derived from the RPA on formation and cohesion (on PBEsol's orbitals) predicts that CaHg2 [P6/mmm] has an E_form(RPA) of the compound, normalized to one Hg atom of -0.74 eV.